According to SG4, Pb substituting for Bi in Sr5Ga5Bi (P-6m2) (1 in 4) has an electronic density of states near the Fermi level (within about 0.4 eV) of 0.315 states/eV per atom.